Calculated properties

LAK on r2SCAN geometries predicts that the metal with the most spin at interstitial H (charge 0; with a neutral H atom or a hole on O) in amorphous Ga₂O₃ (remark: not checked against measurements; a learned potential made the glass; the isotropic part lacks core polarization; such forms are almost never the stable ones; some sites aren't minima in HSE06; some sites ionize in HSE06) has an isotropic ⁶⁹Ga hyperfine coupling (mean over 7 sites where that is Ga) of -66.0 MHz, an isotropic ⁶⁹Ga hyperfine coupling (lowest of 7 sites where that is Ga) of -216 MHz, an isotropic ⁶⁹Ga hyperfine coupling (highest of 7 sites where that is Ga) of 122 MHz and a scatter (1σ) of the isotropic ⁶⁹Ga hyperfine coupling (over 7 sites where that is Ga) of 122 MHz. DFT-r2SCAN gives a Ga atom (neighbours O at 1.85, 1.86 and 1.87 Å; H at 1.70 Å; nearest metal Ga at 3.06 Å; 1.7 Å from the defect) at an O vacancy holding one H (charge 0; as H on metal; the missing O was bonded to 2 Ga and 1 Zn; nearest metals Ga at 1.8 Å, Ga at 2.0 Å, Zn at 2.4 Å, Ga at 3.6 Å and Ga at 3.7 Å) in a-GaZnO (Ga:Zn = 1:1) (remark: not checked against measurements; a learned potential made the glass; this method's Ga and In couplings were 30 to 70% too small in two measured radicals; the isotropic part lacks core polarization; this form is never the stable one in HSE06) an isotropic ⁶⁹Ga hyperfine coupling of 377 MHz, a principal ⁶⁹Ga hyperfine value (smallest in size) of 359 MHz, a principal ⁶⁹Ga hyperfine value (middle in size) of 360 MHz and a principal ⁶⁹Ga hyperfine value (largest in size) of 413 MHz. HSE06 on r2SCAN geometries predicts that a Ga atom (neighbours O at 1.82, 1.86 and 1.93 Å; nearest metal Ga at 3.13 Å; 1.81 Å from the defect) with the most spin in its sphere at an O vacancy (charge +1; the missing O was bonded to 3 Ga; nearest metals Ga at 1.8 Å, Ga at 2.0 Å, Ga at 2.3 Å, Ga at 3.2 Å and Ga at 3.7 Å) in a-GaZnO (Ga:Zn = 5:1) (remark: not checked against measurements; a learned potential made the glass; this method's Ga and In couplings were 30 to 70% too small in two measured radicals; the isotropic part lacks core polarization; this form is never the stable one in HSE06) has an isotropic ⁶⁹Ga hyperfine coupling of 2387 MHz, a principal ⁶⁹Ga hyperfine value (smallest in size) of 2313 MHz, a principal ⁶⁹Ga hyperfine value (middle in size) of 2314 MHz and a principal ⁶⁹Ga hyperfine value (largest in size) of 2532 MHz. DFT-r2SCAN predicts that a Ga atom (neighbours O at 1.80, 1.82 and 1.90 Å; nearest metal Ga at 2.95 Å; 1.76 Å from the defect) with the most spin in its sphere at an O vacancy (charge +1; the missing O was bonded to 2 Ga and 1 Zn; nearest metals Ga at 1.8 Å, Ga at 1.8 Å, Zn at 2.2 Å, Ga at 3.2 Å and In at 3.4 Å) in amorphous InGaZnO4 of low density (5.24 g/cm³) (remark: not checked against measurements; a learned potential made the glass; this method's Ga and In couplings were 30 to 70% too small in two measured radicals; the isotropic part lacks core polarization; this form is never the stable one in HSE06) has an isotropic ⁶⁹Ga hyperfine coupling of 850 MHz, a principal ⁶⁹Ga hyperfine value (smallest in size) of 800 MHz, a principal ⁶⁹Ga hyperfine value (middle in size) of 807 MHz and a principal ⁶⁹Ga hyperfine value (largest in size) of 944 MHz.